Task: estimate the r2SCAN result for ScRhAu2 (I4/mmm).
Answer: density of states N(E) averaged over approximately EF ± 0.2 eV 0.339 states/eV per atom and ⟨vF⟩ 4.192 10⁵ m/s

Q: What does r2SCAN+D3(BJ) give for a sheet of Na2HfI6 (R-3) (3 layers)?
A: The conduction band minimum below the vacuum level is 4.03 eV.

Task: estimate the MACE-MPA-0 (machine-learned potential) result for Ba1 P2 Pt2 Y1 (11-20) (P-3m1) (slab thickness = 8.2 Å).
Answer: specific surface energy 1.01 J m-2

Q: What does PBEsol+DMFT give for BaNb5O8 (P4/m)?
A: The largest screened d-shell local moment in the paramagnetic phase is 0.056 μB and the instantaneous d-shell moment (maximum over sites) is 1.541 μB.

Q: What does HSE06 give for TaMn2Ge (P4/mmm)?
A: The density of states N(E) averaged over approximately EF ± 0.4 eV is 0.318 states/eV per atom, the spin polarisation in the vicinity of the Fermi level is -25.37 % and the largest atomic spin magnetic moment is 1.491 μB.

Task: estimate the r2SCAN result for a neutral vacant Cu site in Cu1 Ni1 Zn1 Zr1 (F-43m) (pure-element reservoirs, 32-atom supercell).
Answer: ΔEf 0.24 eV

Task: estimate the HISS result for Co1 P1 S1 (0 0 1) (P21/c) (slab thickness = 13.3 Å).
Answer: valence band maximum below the vacuum level 6.06 eV

Q: What does r2SCAN give for O-site P (site 2 of 3) in melilite-type Sr2MnGe2O7 (1 out of 28)?
A: The substitution energy is 4.70 eV.

Q: What does PBEsol+DMFT give for C1 Co1 Fe1 Mn1 Sc1 (Pmmm)?
A: The calculated Eg is 0.00 eV.

Q: What does r2SCAN+rVV10 give for Mg1 O6 Ti3 (11-20) (R-3) (slab thickness = 7.7 Å)?
A: The conduction band minimum below the vacuum level is 3.86 eV.

Task: estimate the PBEsol result for melilite-type Be2Y2SiO7 (1 0 0) (slab thickness = 10.9 Å).
Answer: conduction band minimum below the vacuum level 1.56 eV

Q: What does r2SCAN give for Y-site La in a sheet of I3 Y1 (1 out of 8)?
A: The conduction band minimum below the vacuum level is 3.46 eV.

Q: What does PBEsol give for the (100) surface of SrBe2PAs (I4mm) (3.7 Å film) (remark: doubtful: the cells may differ in a second way, such as a distortion that only some of them made, so their differences needn't come from the stated change)?
A: The calculated minimum vertical band gap is 1.252 eV.

Task: estimate the HSE06 result for Ag4 S6 Se1 Te1 (P1).
Answer: formation energy per atom -0.05 eV per atom

Task: estimate the HSE06 result for N-site P in K2 N6 Ni1 O12 Pb1 (Fm-3) (1 out of 12).
Answer: calculated largest energy gap near the Fermi level 3.357 eV, calculated E_LUMO − E_HOMO 3.357 eV, net μ_spin per cell 4 μB and largest atomic spin magnetic moment 1.649 μB

Q: What does r2SCAN+rVV10 give for a neutral vacant Sb site in S1 Sb3 Zr5 (P-31m) (pure-element reservoirs, 54-atom supercell)?
A: The ΔEf is 3.37 eV.